Simulation summary

Crystal; Symmetry; Case; Method; Result; experimental value
LaRh5As3; Cmcm; -; r2SCAN; "ρ_calc 9.40 g/cc; cohesion energy 5.16 eV/atom; density of states at the Fermi level 0.47 per eV per atom"; -
spinel dimagnesium silicate; -; -; r2SCAN; "ρ_calc 3.57 g/cc; energy above the lowest-energy combination of other phases 55 meV atom⁻¹; cohesion energy 5.80 eV/atom"; density = 3.563 g/cm³ (ringwoodite)
Sr2CuSbO6; P-1; -; r2SCAN; "ρ_calc 6.21 g/cc; energy above the lowest-energy combination of other phases 56 meV atom⁻¹; cohesion energy 4.76 eV/atom"; -
Os3Te8; R-3; -; r2SCAN; "ρ_calc 9.60 g/cc; energy above the lowest-energy combination of other phases 89 meV atom⁻¹; cohesion energy 3.90 eV/atom; density of states at the Fermi level 0.53 per eV per atom"; -
Th3NiIr2; Cmcm; no spin; r2SCAN; "ρ_calc 13.71 g/cc; cohesion energy 6.98 eV/atom; density of states at the Fermi level 0.563 per eV per atom"; -
NaPt2AlO6; C2; -; r2SCAN+rVV10; "ρ_calc 7.04 g/cc; energy above the lowest-energy combination of other phases 31 meV atom⁻¹; cohesion energy 4.95 eV/atom"; -
Cs2AuI7; I4/mmm; -; r2SCAN+rVV10; "ρ_calc 4.89 g/cc; cohesion energy 2.32 eV/atom"; -
Hf2NiCu; Pm; no spin; PBE; "ρ_calc 11.83 g/cc; cohesion energy 5.58 eV/atom; density of states at the Fermi level 0.94 per eV per atom"; -
CeMg2Si2; P4/mmm; -; PBE; "ρ_calc 3.91 g/cc; energy above the lowest-energy combination of other phases -9 meV atom⁻¹; cohesion energy 3.73 eV/atom; density of states at the Fermi level 0.92 per eV per atom"; -
YCuZnAs2; P3m1; -; r2SCAN; "ρ_calc 6.27 g/cc; energy above the lowest-energy combination of other phases 9 meV atom⁻¹; cohesion energy 3.86 eV/atom"; -
LiCoP2O7; C2; -; r2SCAN+U; "ρ_calc 3.49 g/cc; energy above the lowest-energy combination of other phases 10 meV atom⁻¹"; -
Y2Th4O11; Cm; -; r2SCAN; "ρ_calc 8.25 g/cc; energy above the lowest-energy combination of other phases 119 meV atom⁻¹; cohesion energy 7.70 eV/atom"; -